{"compound": "4H-SiC", "system": "O replacing C neighboring S replacing C, 4H polytype, charge +1, spin 1/2, on the hexagonal site of C and the hexagonal site of C, about C1 symmetry, nucleus: Si with 3 C at 1.83 to 1.85 Å and 1 S at 2.18 Å, 3.05 Å from the atom with the most spin", "method": "r²SCAN on HSE06 geometries", "remark": "probably depends on the cell's size; sensitive to the k-mesh; rough, as it's sensitive to the k-mesh; the isotropic part lacks core polarization", "isotropic hyperfine constant a(²⁹Si) [MHz]": -13.6, "²⁹Si anisotropic hyperfine parameter b (with A∥ = a + 2b) [MHz]": -5.44}